Calculations on β1-trinickel silicide(111) (4.0 Å film) with DFT (PBE) yield an E_surf of 1.81 J/m².
Calculations on pyrite-type platinum diantimonide(111) (7.5 Å film) with DFT (PBE) (remark: doubtful: it includes the strain energy of another functional's geometry) yield an E_surf of 1.13 J/m².
Calculations on rhombohedral KO3Br(11-20) (R3m) (12.1 Å film) with vdW-DF-cx (remark: doubtful: it includes the strain energy of another functional's geometry) yield an E_surf of 0.26 J/m².
Calculations on the (001) surface of GeSiO4 (P21) (21.1 Å film) with PET-OMat-S (machine-learned potential) yield an E_surf of 1.40 J/m².
Calculations on pyrite-type copper diselenide(001) (9.1 Å film) with DFT (LDA) yield an E_surf of 0.39 J/m².
With optB88-vdW, we obtain for orthorhombic lithium thiogallate(010) (Pna21) (15.8 Å film) (remark: doubtful: it includes the strain energy of another functional's geometry) an E_surf of 0.64 J/m².
With DFT (LDA), we obtain for orthorhombic TlAgTe(010) (Pnma) (4.8 Å film) (remark: doubtful: it includes the strain energy of another functional's geometry) an E_surf of 0.44 J/m².
Calculations on the (001) surface of RuTe2 (Pa-3) (12.9 Å film) with PET-OMAD-S (machine-learned potential) yield an E_surf of 0.98 J/m².
With PET-OMAD-S (machine-learned potential), we obtain for the (110) surface of Ti2NbN3 (I4/mmm) (8.6 Å film) an E_surf of 1.10 J/m².
With DFT (LDA), we obtain for trigonal MoTiC(11-20) (P3m1) (7.5 Å film) (remark: doubtful: it includes the strain energy of another functional's geometry) an E_surf of 3.40 J/m².
With DFT (PBE), we obtain for the (001) face of galena (lead(II) sulfide) (Fm-3m) (9.0 Å film) (remark: doubtful: it includes the strain energy of another functional's geometry) an E_surf of 0.24 J/m².
Calculations on tetragonal Ni2FeMn(100) (I-4m2) (7.1 Å film) with MACE-MPA-0 (machine-learned potential) yield an E_surf of 2.35 J/m².
Calculations on orthorhombic potassium trisulfide(100) (Cmc21) (3.6 Å film) with SevenNet-l3i5 (machine-learned potential) yield an E_surf of 0.23 J/m².
With DFT (PBEsol), we obtain for hexagonal ordered Ta0.5Nb0.5C(11-20) (P-6m2) (7.6 Å film) an E_surf of 2.74 J/m².
Calculations on cubic Th3Na(111) (Pm-3m) (14.3 Å film) with PET-OMat-S (machine-learned potential) yield an E_surf of 0.76 J/m².
Calculations on orthorhombic FeCo(100) (Cmmm) (8.3 Å film) with WC (remark: doubtful: it includes the strain energy of another functional's geometry) yield an E_surf of 3.52 J/m².
With DFT (PBE), we obtain for orthorhombic ordered Hf0.5Zr0.5Si(100) (Pmn21) (7.5 Å film) (remark: doubtful: it includes the strain energy of another functional's geometry) an E_surf of 1.82 J/m².
With PET-OMat-S (machine-learned potential), we obtain for FeB-type PtY(010) (9.0 Å film) an E_surf of 1.20 J/m².
Calculations on cubic tungsten(111) (Im-3m) (10.1 Å film) with DFT (PBE) yield an E_surf of 3.55 J/m². In the lab, W (Im-3m) shows a mean surface energy of 2.9 J/m² (crystal-vapor).
With DFT (r2SCAN), we obtain for the (100) surface of α-cristobalite-like CO2 (P41212) (9.9 Å film) an E_surf of 0.13 J/m².
With DFT (PBEsol), we obtain for the (001) surface of monoclinic ZrO2 (P21/c) (7.8 Å film) an E_surf of 1.44 J/m². In the lab, ZrO2 (monoclinic, P21/c) shows a mean surface energy of 2.9 J/m² (surface enthalpy, hydrated surface, averaged over facets, calorimetry on nanoparticles).
With DFT (r2SCAN), we obtain for C54 titanium disilicide(001) (Fddd) (17.0 Å film) an E_surf of 2.00 J/m².
Calculations on hcp iron(0001) (9.6 Å film) with DFT (PBEsol) (remark: doubtful) yield an E_surf of 3.39 J/m². As measured, Fe (phase not stated) has a mean surface energy of 2.08 J/m² (at the melting point).
Calculations on tetragonal ordered Sc0.5Al0.5N(110) (P4/mmm) (6.5 Å film) with DFT (PBEsol) (remark: doubtful: it includes the strain energy of another functional's geometry) yield an E_surf of 1.22 J/m².